Simulation summary

formula & symmetry & theory & result & experimental value \\
\hline
AgCu₂Zn & P4/mmm & MACE-MPA-0 (machine-learned potential) & Hill shear modulus 24.79 GPa; Young's modulus (Voigt–Reuss–Hill average) 68.92 GPa; elastic tensor component C11 115.1 GPa; elastic tensor component C12 92.63 GPa; elastic tensor component C13 105.6 GPa; elastic tensor component C33 112.1 GPa & - \\
Sc3PtRh2Ga3 & P-62m & PET-OMAD-S (machine-learned potential) & Hill shear modulus 38.35 GPa; Young's modulus (Voigt–Reuss–Hill average) 104.5 GPa; elastic tensor component C11 186.7 GPa; elastic tensor component C12 114.5 GPa; elastic tensor component C13 108.1 GPa; elastic tensor component C33 133.8 GPa & - \\
MnPbRhTi & F4̄3m & HSE & Hill shear modulus 98.25 GPa; Young's modulus (Voigt–Reuss–Hill average) 250.7 GPa; elastic tensor component C11 297.9 GPa; elastic tensor component C12 130.6 GPa; elastic tensor component C44 109.4 GPa; Poisson's ratio (Voigt–Reuss–Hill average) 0.276 & - \\
Sr2ZrTiN4 & P4mm & SevenNet-l3i5 (machine-learned potential) & Hill shear modulus 37.05 GPa; Young's modulus (Voigt–Reuss–Hill average) 99.93 GPa; elastic tensor component C11 141.5 GPa; elastic tensor component C12 124.6 GPa; elastic tensor component C13 72.65 GPa; elastic tensor component C33 168.5 GPa & - \\
TaW₄ & I4/mmm & PET-OMAD-S (machine-learned potential) & Hill shear modulus 106.2 GPa; Young's modulus (Voigt–Reuss–Hill average) 281.4 GPa; elastic tensor component C11 406.3 GPa; elastic tensor component C12 203.2 GPa; elastic tensor component C13 197.7 GPa; elastic tensor component C33 397.7 GPa & Ta0.2W0.8 (alloy, Im-3m): Young's modulus 321 GPa (polycrystal, powder metallurgy, read from smoothed curve) \\
BaCuScTe₃ & P2₁/m & PET-OMat-S (machine-learned potential) & Hill shear modulus 19.25 GPa; Young's modulus (Voigt–Reuss–Hill average) 48.87 GPa; Poisson's ratio (Voigt–Reuss–Hill average) 0.270; vL (polycrystal) 3.305 km/s; polycrystalline shear wave velocity 1.856 km/s; Debye temperature ΘD from the average sound velocity 195.4 K & - \\
Mg2GeO4 & I-42d & rigid-ion Morse (force field) & Hill shear modulus 31.61 GPa; Young's modulus (Voigt–Reuss–Hill average) 86.09 GPa; elastic tensor component C11 118.1 GPa; elastic tensor component C12 80.79 GPa; elastic tensor component C13 110.3 GPa; elastic tensor component C33 160.8 GPa & Mg2GeO4 (spinel, Fd-3m): shear modulus 110 GPa (single crystal, 298 K) \\
Co₂MoTa & Cmmm & MACE-MPA-0 (machine-learned potential) & Hill shear modulus 77.69 GPa; Young's modulus (Voigt–Reuss–Hill average) 209.6 GPa; Poisson's ratio (Voigt–Reuss–Hill average) 0.349; vL (polycrystal) 5.281 km/s; polycrystalline shear wave velocity 2.542 km/s; Debye temperature ΘD from the average sound velocity 356.1 K & - \\
Al₂As₃Ga₄Sb₃ & P3m1 & GGA-PBEsol & Hill shear modulus 33.97 GPa; Young's modulus (Voigt–Reuss–Hill average) 85.66 GPa; elastic tensor component C11 110.7 GPa; elastic tensor component C12 39.30 GPa; elastic tensor component C13 29.65 GPa; elastic tensor component C33 118.9 GPa & - \\
CoMgRuTa & F4̄3m & PET-OMat-S (machine-learned potential) & Hill shear modulus 96.23 GPa; Young's modulus (Voigt–Reuss–Hill average) 246.2 GPa; elastic tensor component C11 313.5 GPa; elastic tensor component C12 121.8 GPa; elastic tensor component C44 96.48 GPa; Poisson's ratio (Voigt–Reuss–Hill average) 0.279 & - \\
STe₂Zn₃ & C222 & MACE-MPA-0 (machine-learned potential) & Hill shear modulus 25.28 GPa; Young's modulus (Voigt–Reuss–Hill average) 65.96 GPa; Poisson's ratio (Voigt–Reuss–Hill average) 0.305; vL (polycrystal) 3.997 km/s; polycrystalline shear wave velocity 2.118 km/s; Debye temperature ΘD from the average sound velocity 245.2 K & - \\
As₄HgMg₄Zn₃ & P1 & GGA-PBEsol & Hill shear modulus 16.81 GPa; Young's modulus (Voigt–Reuss–Hill average) 45.59 GPa; Poisson's ratio (Voigt–Reuss–Hill average) 0.356; vL (polycrystal) 3.755 km/s; polycrystalline shear wave velocity 1.775 km/s; Debye temperature ΘD from the average sound velocity 217.0 K & - \\
Al₂O₆SrTi & R3̄ & GGA-PBEsol & Hill shear modulus 64.04 GPa; Young's modulus (Voigt–Reuss–Hill average) 163.6 GPa; elastic tensor component C11 302.3 GPa; elastic tensor component C12 87.42 GPa; elastic tensor component C13 41.49 GPa & - \\
Hg₈S₆SeTe & R3m & Stillinger-Weber (force field) & Hill shear modulus 20.84 GPa; Young's modulus (Voigt–Reuss–Hill average) 56.24 GPa; elastic tensor component C11 91.55 GPa; elastic tensor component C12 48.36 GPa; elastic tensor component C13 45.56 GPa; elastic tensor component C33 97.00 GPa & - \\
FrRbAg2TeSe & C2/m & PET-MAD-S 1.6+D3(BJ) (machine-learned potential) & Hill shear modulus 14.02 GPa; Young's modulus (Voigt–Reuss–Hill average) 36.00 GPa; frequency of the highest optical mode at Γ in the computed cell 160.5 cm^-1; enthalpy of mixing ΔH_mix from the P3̄m1 end members FrRbAg₂Te₂ and FrRbAg₂Se₂ 6.294 meV atom⁻¹; Poisson's ratio (Voigt–Reuss–Hill average) 0.284; vL (polycrystal) 2.772 km/s & - \\
CuPdZr₂ & P4/mmm & MACE-MPA-0 (machine-learned potential) & Hill shear modulus 24.67 GPa; Young's modulus (Voigt–Reuss–Hill average) 69.03 GPa; elastic tensor component C11 129.0 GPa; elastic tensor component C12 104.2 GPa; elastic tensor component C13 107.5 GPa; elastic tensor component C33 127.6 GPa & - \\